Calculated properties

Crystal; Space group; Case; Method; Remark; Result
NbTi2Te5Se; Cm; -; r2SCAN+rVV10; -; "density 6.136 g/cm³; mean distance to the nearest neighbour 2.695 Å; lattice constant a 17.40 Å; lattice constant b 3.691 Å; lattice constant c 8.149 Å; β of the conventional cell 110.5 °"
YIr4Ge6 (yttrium iridium germanide); #121; -; PBEsol; -; formation energy -0.51 eV/atom
Ca2Pd3Si (calcium palladium silicide); #166; neutral Ca vacancy, 24-atom simulation cell; HSE06; -; density of states within about 0.4 eV of the Fermi level 0.239 states/eV per atom
Ir-Co-Al compound IrCo4Al5; #123; -; vdW-DF3-opt1; -; density of states within about 0.2 eV of the Fermi level 0.445 states/eV per atom
Sc3Hf2N4 (scandium hafnium nitride); #12; -; PBEsol; -; volume 12.6 Å³/atom
CsRb2YI6 (cesium rubidium yttrium iodide); #146; -; MS-B86bl; -; "theoretical widest gap near the Fermi level 4.059 eV; theoretical gap between filled and empty levels 4.059 eV"
Ga2SbAs; #65; -; r²SCAN; -; mean distance from Sb to its 4 nearest neighbours 2.645 Å
HfZr3V4C6N2; #6; -; PBEsol; doubtful: the cells may differ in a second way, such as a distortion that only some of them made, so their differences needn't come from the stated change; "density of states within about 0.4 eV of the Fermi level 0.407 states/eV per atom; energy of mixing from Hf2V2C3N and Zr2V2C3N in the R-3m structure -0.759 meV/atom"
La-Pt-Zn compound LaPt2Zn4; #136; (100) surface plane, 11.3 Å thin film; r2SCAN+SOC; doubtful: it includes the strain energy of another functional's geometry; surface energy 1.53 J/m2
InGa4BP6; #1; neutral P vacancy (site 6 of 6), 24-atom cell, chemical potentials of the pure elements; PBEsol; -; formation energy 1.32 eV
aluminum thiophosphate; #12; 2D slab, layer count 1; BLYP+D3; -; electron affinity 3.33 eV
Nb3Te (niobium telluride); #223; In atom occupying a Nb lattice site, 1 in every 24 substituted; HISS; -; density of states within about 0.4 eV of the Fermi level 0.427 states/eV per atom